Compound, Case, Method, Remark, "Mg 2p3/2 core ionization energy (relative to the vacuum level of the surface with no adsorbate, calibrated using one experimental peak) [eV]"
clean MgO(100) surface, "surface Mg atom (bonded to 5 O, and to N of the adsorbate; 0.1 Å above the adsorbate-free surface's top heavy atom; Mg-O 2.07 to 2.22 Å, Mg-adsorbate N 2.18 Å; one of 2 alike) beside intact adsorbed W(NtBu)2(NMe2)2, adsorption density 0.57 nm⁻²", PBEsol ΔSCF on r²SCAN+rVV10 geometries, "its lab check passed, but had no case like this; its calibration, in a metal, may not carry over", 53.15